Computed values

| Formula | Case | Theory | Remark | Mo 3d5/2 XPS peak position on a Fermi-referenced binding-energy scale calibrated with one measured line [eV] | Mo 3d5/2 core-level shift with respect to the substrate line [eV] |
|---|---|---|---|---|---|
| pristine Mo(110) | surface Mo atom (bonded to 10 Mo, and to 5 C of the adsorbate; 0.3 Å above the adsorbate-free surface's top heavy atom) beside the adsorbed product of the step C5H5* → C5H4* + H* (earlier: Cp is adsorbed alone), θ = 0.89 nm⁻² | RPBE ΔSCF on r2SCAN+rVV10 geometries | its lab check passed, but had no case like this; the product may have lower forms | 228.09 | 0.20 |